compound  space group  system  expt.  functional  remark  result
SnAl4Au3Y2  P-4m2  neutral Al vacancy defect (VAl) (site 1 of 3), 40-atom cell  -  r2SCAN+SOC  -  density of states within about 0.4 eV of the Fermi level 0.353 states/eV per atom
BaBr2F8  I-4  neutral F vacancy defect (VF) (site 3 of 4), 44-atom cell  -  rMS-RPBEl  -  net spin moment of the cell 0.999 μB; largest spin moment on one atom 0.440 μB
In2ZnS2Se2  P1  As atom occupying a S lattice site (AsS) (site 2 of 2), 1 in 10  -  DFT-LDA  doubtful  calculated widest gap near the Fermi level 0.334 eV
TiZrN2  P-3m1  -  -  mBEEF  doubtful: it includes the strain energy of another functional's geometry  formation energy -1.79 eV/atom
GaRh2V  I4/mmm  -  -  DFT (PBEsol)  -  magnetic moment 0.06 μB/atom
Ce2N2Se  P-3m1  (10-11) surface, 6.1 Å film  -  hybrid DFT (HSE06)  -  ionization potential 2.94 eV
Pd4Se3S5  P3m1  -  -  HSE06+D3(BJ)  -  calculated band gap 0.00 eV
Fe2Y3B2N3  I4/mmm  (100) face, 6.8 Å film  -  vdW-DF2  -  work function 3.68 eV
AlB2-type CrB2  P6/mmm  (10-11) surface, 9.6 Å film  bulk CrB2 (P6/mmm): band gap 0 eV (a metal, no gap)  hybrid DFT (HSE06)  -  calculated band gap 0.00 eV
Pt5Co  P4/mmm  -  -  DFT (PBEsol)  without LO-TO splitting  highest zone-center phonon 250 cm-1
1T-PdSe2  -  Pt atom occupying a Pd lattice site (PtPd), 1 in 9  -  hybrid DFT (HSE06)  doubtful: it includes the strain energy of another functional's geometry  substitution energy -0.49 eV
W3Li4Na2O12  P-1  -  -  DFT (PBEsol)  -  volume 15.1 Å³/atom
wurtzite-stannite HgCu2SiSe4  -  Mo atom occupying a Cu lattice site (MoCu), 1 in 8  -  SevenNet-0 (machine-learned potential)  -  substitution energy 1.10 eV
Sn4Ge4Se5Te3  Pm  two-dimensional (2D) nanosheet, 1 layer  -  r2SCAN+rVV10  doubtful  electron affinity 3.61 eV
InNi2PdSb  P3m1  -  -  v2-sregTM  -  density of states within about 0.2 eV of the Fermi level 0.539 states/eV per atom
HgMgS2  Pna2_1  (100) face, 10.6 Å film  -  vdW-DF2  -  ionization potential 6.20 eV